Simulation summary

formula  space group  case  theory  computed band gap [eV]
Li6OTe2  Fm-3m  -  GW (G0W0@HSE06)  2.29
ordered Si0.5Sn0.25Ge0.25  Cc  under uniaxial strain of +2% in the [001] direction  HSEsol  0.91
TiRu3Al2  Cmmm  -  HSE06  0.00
MgCdZn2Te3S  Cm  -  HISS  2.25